Computed values

| crystal | symmetry | method | result |
|---|---|---|---|
| Fr5AmO6 | C2/m | r2SCAN | other spins edge below the valence band top 0.92 eV; other spins edge above the conduction band bottom 0.97 eV |
| RbNaTe5 | Cm | r²SCAN+rVV10 | energy of formation -0.53 eV per atom |
| RbKSiTe2S | C2/m | r²SCAN+rVV10 | field gradient Vzz (Rb) -2.92 ×10²¹ V/m²; field gradient's asymmetry (Rb) 1; quadrupole coupling size (Rb) 9.43 MHz; highest NQR line (Rb) 5.44 MHz; field gradient Vzz (K) -1.03 ×10²¹ V/m²; field gradient's asymmetry (K) 0.91 |
| Rb2CdCl3F | Immm | r²SCAN+rVV10 | electron mass (along b) 0.40 m_e; electron mass (along a) 0.53 m_e; electron mass (along c) 0.55 m_e |
| Na2LiNi3O6 | P-1 | HSE06 | theoretical least direct gap 2.28 eV |
| TlAgSeO4 | I-4 | r2SCAN | field gradient Vzz (Tl) 3.43 ×10²¹ V/m²; field gradient's asymmetry (Tl) 0.00; field gradient Vzz (Ag) 14.8 ×10²¹ V/m²; field gradient's asymmetry (Ag) 0.00; field gradient Vzz (Se) 0.49 ×10²¹ V/m²; field gradient's asymmetry (Se) 0.00 |
| BaZnF6 | R-3m | r2SCAN | distance to the next valence band of its spin 0.13 eV |
| VMnSi4 | C2/m | r2SCAN | mean Bader basin volume (V) 9.4 Å³; mean Bader basin volume (Mn) 10.8 Å³; mean Bader basin volume (Si) 12.9 Å³ |
| Co5NiPt6 | Immm | r2SCAN | plasma frequency 6.00 eV; rms Fermi velocity 5.01 ×10⁵ m/s; resistivity times mean free path 9.40 ×10⁻¹⁶ Ω m²; lowest plasma frequency 5.34 eV; highest plasma frequency 6.33 eV; resistivity times mean free path along best axis 8.27 ×10⁻¹⁶ Ω m² |
| SrNp2F11 | Ibam | r²SCAN+U | site moments (Np) 2.18 μB |
| TlAgScCl5 | C2/c | r²SCAN+rVV10 | nearest neighbours (Sc–Cl) 2.45 Å; nearest neighbours (Ag–Cl) 2.54 Å; nearest neighbours (Tl–Cl) 3.12 Å |
| SmAuPb | P63/mmc | r2SCAN | mean Bader basin volume (Sm) 20.5 Å³; mean Bader basin volume (Au) 27.5 Å³; mean Bader basin volume (Pb) 28.7 Å³ |